{"formula": "Si(111), with one CH3 on each top Si atom", "case": "C atom (in C2H4; bonded to 2 H and C, and to C of the surface) of reacted C2H4 (turned into C3H7 (with CH3 from the slab, on Si)), coverage 0.87 per nm²", "xc": "r²SCAN ΔSCF on r²SCAN+rVV10 geometries", "remark": "other products may be lower", "core-level C 1s binding energy (from the vacuum level of the adsorbate-free surface, calibrated to one measured line) [eV]": 288.93}
{"formula": "dried amorphous SiO2, with strained, exposed Si and 1.4 free OH per nm²", "case": "C atom (bonded to 3 H and N; one of 8 alike) of intact adsorbed Zr(NMe2)4, coverage 0.69 per nm²", "xc": "HSE06 ΔSCF on r²SCAN+rVV10 geometries", "remark": "its lab check passed, but had no case like this; one small patch, and a learned potential made the glass; the surface is metastable, as it has a lower form", "core-level C 1s binding energy (from the vacuum level of the adsorbate-free surface, calibrated to one measured line) [eV]": 291.74}
{"formula": "Ge(100)-(2×1):H,OH with one of each on every dimer and all OH along the same edge of the row", "case": "C atom (in C8H24N4Ta; bonded to 3 H and N; one of 8 alike) of the adsorbed product of the step O-H* + Ta(NMe2)5 → O-Ta(NMe2)4* + HNMe2, surface coverage 0.78 nm⁻²", "xc": "PBEsol ΔSCF on r²SCAN+rVV10 geometries", "remark": "its lab check passed, but had no case like this; the product may have lower forms", "core-level C 1s binding energy (from the vacuum level of the adsorbate-free surface, calibrated to one measured line) [eV]": 290.15}
{"formula": "Cl-terminated Si₀.₅Ge₀.₅(100)-(2×1) (one Cl per dimer atom)", "case": "C atom (bonded to 2 C and N) of intact adsorbed aniline, surface coverage 0.82 nm⁻²", "xc": "r²SCAN ΔSCF on r²SCAN+rVV10 geometries", "remark": "one random arrangement of the alloy", "core-level C 1s binding energy (from the vacuum level of the adsorbate-free surface, calibrated to one measured line) [eV]": 291.47}
{"formula": "HfO₂(1̄11) (monoclinic, hydroxylated, 2.3 terminal OH + 2.3 bridging OH + 2.3 H₂O per nm²)", "case": "C atom (in C12H33HfN4; bonded to 3 H and N; C-N 1.47 Å) of reacted Hf(NEtMe)4 (turned into C12H33HfN4 (with H from the slab, on Hf and O)), surface coverage 0.76 nm⁻²", "xc": "r²SCAN ΔSCF on r²SCAN+rVV10 geometries", "remark": "its lab check passed, but had no case like this; other products may be lower", "core-level C 1s binding energy (from the vacuum level of the adsorbate-free surface, calibrated to one measured line) [eV]": 290.77}
{"formula": "bare β-Ga2O3(010)", "case": "C atom (in C2H6Al; bonded to 3 H and Al, and to Ga of the surface) of reacted AlMe3 (split into C2H6Al (on Ga and O) and CH3 (on Ga)), coverage 0.73 per nm²", "xc": "r²SCAN ΔSCF on r²SCAN+rVV10 geometries", "remark": "its lab check passed, but had no case like this; the surface is metastable, as it has a lower form; other products may be lower", "core-level C 1s binding energy (from the vacuum level of the adsorbate-free surface, calibrated to one measured line) [eV]": 290.64}
{"formula": "clean wurtzite ZnO(101̄0)", "case": "C atom (in C2H6N; bonded to 3 H and N; one of 2 alike) of the adsorbed product of the step ZrCp(NMe2)3 → Zr(C5H5)(NMe2)2* + NMe2*, surface coverage 0.75 nm⁻²", "xc": "r²SCAN ΔSCF on r²SCAN+rVV10 geometries", "remark": "its lab check passed, but had no case like this; the product may have lower forms", "core-level C 1s binding energy (from the vacuum level of the adsorbate-free surface, calibrated to one measured line) [eV]": 290.11}
{"formula": "Ru(0001) surface with a 1/4 ML p(2×2) oxygen adlayer in hcp hollow sites", "case": "C atom (bonded to 3 H and C; one of 2 alike) of intact adsorbed Hf(MeCp)2Me(OMe), surface coverage 0.57 nm⁻²", "xc": "RPBE ΔSCF on r²SCAN+rVV10 geometries", "remark": "its lab check passed, but had no case like this; at best metastable, as a reacted form is lower", "core-level C 1s binding energy (from the Fermi level, calibrated to one measured line) [eV]": 284.46}
{"formula": "bare (0001)-oriented β-Si₃N₄ surface", "case": "C atom (bonded to 2 H and 2 C; C-C 1.49 to 1.53 Å) of intact adsorbed Ru(EtCp)2, surface coverage 0.67 nm⁻²", "xc": "HSE06 ΔSCF on r²SCAN+rVV10 geometries", "remark": "its lab check passed, but had no case like this; the surface is metastable, as it has a lower form; partly dissociated, with a bond stretched by over 18%", "core-level C 1s binding energy (from the vacuum level of the adsorbate-free surface, calibrated to one measured line) [eV]": 290.83}
{"formula": "zb-ZnS(110) with one H₂S per outermost Zn, 1/3 dissociated into SH + H", "case": "C atom (in C2H8N, which has no bond to the surface; bonded to 3 H and N; one of 2 alike) of reacted HNMe2 (turned into C2H8N (with H from the slab, with no bond to the surface)), surface coverage 0.82 nm⁻²", "xc": "HSE06 ΔSCF on r²SCAN+rVV10 geometries", "remark": "its lab check passed, but had no case like this; the surface is metastable, as it has a lower form; other products may be lower", "core-level C 1s binding energy (from the vacuum level of the adsorbate-free surface, calibrated to one measured line) [eV]": 291.64}
{"formula": "clean NiSi(010) (Pnma setting, b the shortest axis)", "case": "C atom (bonded to H and 2 C, and to Si of the surface) of intact adsorbed pyrrole, surface coverage 0.89 nm⁻²", "xc": "r²SCAN ΔSCF on r²SCAN+rVV10 geometries", "remark": "its lab check passed, but had no case like this; the thin slab distorts; the surface is metastable, as it has a lower form", "core-level C 1s binding energy (from the Fermi level, calibrated to one measured line) [eV]": 284.52}
{"formula": "hydroxylated m-ZrO₂(1̄11) at a bridging OH coverage of 4.5 nm⁻²", "case": "C atom (bonded to H, N and C) of intact adsorbed pyrrole, surface coverage 0.75 nm⁻²", "xc": "r²SCAN ΔSCF on r²SCAN+rVV10 geometries", "remark": "its lab check passed, but had no case like this", "core-level C 1s binding energy (from the vacuum level of the adsorbate-free surface, calibrated to one measured line) [eV]": 290.00}